DFT results

MnCo₃Se₄ (space group P4̄3m), neutral manganese antisite on the cobalt site, 32-atom simulation cell by r²SCAN -> avg. 1NN radial relaxation around the defect (+ outward, − inward) 0.095 Å, largest displacement of a host atom 0.133 Å
Pd5AuIn4 (space group P4/mmm), Li substituting for Au, 1 in 4 by r²SCAN -> unit-cell edge length a 3.283 Å, c lattice constant 15.85 Å, doped-site bond distance d_avg, averaged over the 14 nearest neighbours 2.958 Å, atomic volume change ΔΩ/Ω0 -0.504 %
cubic hafnium(IV) nitride (space group I4̄3d), lutetium atom occupying a hafnium lattice site, substitution level 1/24 by r2SCAN+D3(BJ) -> substitutional energy 1.28 eV
VFe2Sn2Pb (space group Cmmm) by PBEsol -> magnetic moment 0.76 μB per atom
In4Ga4Se7Te (space group Pm), Pb substituting for In (site 1 of 4), 1 in 8 by r2SCAN+D3(BJ) -> substitutional energy 1.52 eV
ordered Zr₀.₅Ti₀.₅O₂ (space group P4̄2₁m), (100) surface, t_film = 7.1 Å by HSE06 -> electron affinity χ 4.33 eV
ScTiCu₄GaAl (space group P4/mmm) by HSE06 -> D(E) averaged from about 0.4 eV below to about 0.4 eV above EF 0.229 states/eV per atom
Mn₂GeS₄ (space group I4₁/amd), arsenic atom occupying a sulfur lattice site, substitution level 1/16 by PBEsol+DMFT -> long-time d-shell moment in the paramagnet (maximum over sites) 2.837 μ_B, maximum instantaneous local moment of a d shell 3.162 μ_B
BaPtNiAl5 (space group Imm2) by r²SCAN -> volume per atom 19.2 Å³ per atom
D019 Fe3Ga (space group P63/mmc), (10-10) surface, 4.4 Å film by HSE06 -> magnetic moment 1.99 μB per atom
Rb₂CdF₂Cl₂, slab cut parallel to the (100) plane, around 9 Å in thickness, indices relative to the ordered structure's axes, outermost Cd exchanged for Zn by HSE06 -> IP 7.11 eV
Ca₂RhPt₃ (space group R3̄m), iridium atom occupying a platinum lattice site, substitution level 1/12 by PBEsol -> D(E) averaged from about 0.4 eV below to about 0.4 eV above EF 0.488 states/eV per atom